HSE06 (partly with r²SCAN force constants) + T-matrix and Boltzmann transport gives Au replacing C (Au_C) in β-silicon carbide (+3 charge state, 1 × 10²⁰ defects per cm³, excluding phonon scattering by free carriers) (remark: the same calculation in r2SCAN missed its lab check on dopants that give free carriers; from a small supercell, whose images affect the defect strongly) a lattice thermal conductivity at 300 K (with only the defect's mass change) of 167 W/(m K).